DFT results

Formula	Symmetry	Case	Theory	Remark	Result
O interstitial near the amorphous HfO2/amorphous In3GaZn2O8 interface	-	0.3 Å into the amorphous In3GaZn2O8 from interface 2, bonded to 1 Hf + 1 In + 1 O at charge 0, bonded to 2 Hf + 1 In at charge -2	TASK	one site in one model; a metastable level in HSE06; the glass itself may hold the carrier; not converged with the cell's size; its depth differs with its charge; the same calculation in HSE06 missed its lab check	ε(0/-1) − E_VBM, a-In3GaZn2O8 1.92 eV; ε(-1/-2) − E_VBM, a-In3GaZn2O8 0.58 eV
monoclinic HfO2	P21/c	W on Hf's site next to a vacancy of O, charge -2, spin 1, on the O site with 3 Hf at a mean 2.08 Å, about C1 symmetry, nucleus: Hf with 7 O at 2.04 to 2.25 Å, 3.83 Å from the atom with the most spin	PBEsol on HSE06 geometries	hardly checked against measurements for such a metal; the ground state is unsure; the isotropic part lacks core polarization	isotropic hyperfine coupling constant of ¹⁷⁷Hf 7.63 MHz; dipolar ¹⁷⁷Hf hyperfine coupling constant T (A∥ = a_iso + 2T) -0.31 MHz
reaction Rh(acac)(cod)* + O* → Rh(CH3C(O)CHC(CH2)O)(cod)* + OH* on Rh(211)	-	acac: acetylacetonate, cod: 1,5-cyclooctadiene	harmonic transition-state theory on RPBE//rev-vdW-DF2	the barrier may be too low, as DFT didn't follow the whole path; the barrier may be far too high, as the path may not begin at the reactant's lowest pose	log10 of the forward rate constant in s⁻¹ at 200 °C, per site at unit coverages 0.2; log10 of the forward rate constant in s⁻¹ at 300 °C, per site at unit coverages 2.4; log10 of the forward rate constant in s⁻¹ at 400 °C, per site at unit coverages 3.9; log10 of the backward rate constant in site⁻¹ s⁻¹ at 300 °C and unit coverages -1.2
Si(111), with one H on each top Si atom	-	etch step (*Si)SiBr3 + HBr(g) → *SiH + SiBr4(g) (HBr breaking the last Si-Si back bond; once the site has reacted with 2 HBr), 1.15 nm² cell	transition-state theory on rev-vdW-DF2//r2SCAN+rVV10	r2SCAN+rVV10 missed its lab check on barriers	log10 of the elementary-step rate per free surface site in s⁻¹ from the gas at p = 1 Torr and T = 25 °C -15.5; log10 of the elementary-step rate per free surface site in s⁻¹ from the gas at p = 1 Torr and T = 250 °C -7.4; log10 of the elementary-step rate per free surface site in s⁻¹ from the gas at p = 1 Torr and T = 600 °C -2.9; base-10 logarithm of the first-order rate constant in s⁻¹ for reaction of the adsorbed reactant at 25 °C -9.4; base-10 logarithm of the first-order rate constant in s⁻¹ for reaction of the adsorbed reactant at 250 °C 0.1
the transition state of the gas-phase protolysis Ti(CH3)Cl3 + H2O2 → Ti(CH3)(OOH)Cl2 + HCl	-	singlet path	ωB97X-D3(BJ)	-	imaginary frequency ν‡ (absolute value) 554 cm-1; Hirshfeld group charge Q of the atoms originating from the first reactant -0.09 e
reaction Sc(N(CH3)2)3(g) + SiHCl3(g) → ScSi(s) + 14/5 CH3NCH2(g) + 1/5 HCN(g) + 1/2 H2(g) + 1/5 CH4(g) + 3 HCl(g)	-	-	r2SCAN+rVV10//rev-vdW-DF2	this method missed its lab check, putting depositions too far uphill	ΔEel for the reaction 5.54 eV; ΔrG at 200 °C, pi = 1 bar for every gas 1.95 eV; ΔrG at 300 °C, pi = 1 bar for every gas 1.30 eV; ΔrG at 400 °C, pi = 1 bar for every gas 0.65 eV
neutral hydrolysis of the Ge–N bond of GeF3-NHGe(OH)3 (a model cluster for the oxidized germanium nitride surface) in water	-	3 further explicit waters, in pure water, associative path	r2SCAN-D4/SMD//B3LYP-D4	this method missed its lab check; no saddle was found, so a constrained structure stands in for it	Gibbs free energy of the first transition state (Ge-O bond formation) relative to the separated reactants at 25 °C 10.1 kJ mol⁻¹
B migration at W(100) (toward the bulk)	-	1.2 B atoms/nm², from its most stable site on the surface to that up to 2.15 Å deep	r2SCAN+rVV10 + harmonic transition-state theory on rescaled rev-vdW-DF2 geometries and vibrations	not checked against measurements; the saddle leads to a state with a displaced host atom	log₁₀ rate constant (s⁻¹) at 200 °C -14.0; log₁₀ rate constant (s⁻¹) at 300 °C -9.2; log₁₀ rate constant (s⁻¹) at 400 °C -5.8
V_Si near the Al2O3/4H-SiC(0001) interface	-	5.9 Å into the 4H-SiC from interface 1, the Si face, (0001), of 4H-SiC against Al2O3, at a site bonded to 4 C	HISS	one site in one model; shallow levels aren't counted; the defect moves or rebonds away from this site	thermodynamically stable charge state with EF at the 4H-SiC valence band maximum 2 e; thermodynamically stable charge state with the Fermi level at the 4H-SiC CBM -4 e
intermetallic RuTi	Pm-3m, cubic	Sn dopant on a Ru site	PBEsol on r2SCAN geometries	not checked against measurements	defect formation energy of dissolved Sn, chemical potentials fixed by bulk Sn and bulk Ru 1.85 eV
amorphous In-Zn oxide (In:Zn = 2:1)	-	In atom (bonded to 4 O; 3.79 Å from the defect) at an O vacancy (charge 0; the missing O was bonded to 3 In and 1 Zn; nearest metals In at 1.6 Å, In at 2.1 Å, In at 2.4 Å, Zn at 2.7 Å and In at 3.7 Å)	LAK on r2SCAN geometries	such values missed their lab check, which had only other elements; a learned potential made the glass; it may ionize in a larger cell; the sign means little, as η is near 1	¹¹⁵In C_Q -250 MHz
intermediate of the gas-phase ligand exchange Mo((CH3)3CN)2(N(CH3)2)2 + BH3 → MoH((CH3)3CN)2(N(CH3)2) + BH2N(CH3)2	-	singlet, with both the old and the new bonds	PBE0-D3(BJ)//ωB97X-D3(BJ)	not checked against measurements	enthalpy relative to the separated reactants at 298 K -175.8 kJ mol⁻¹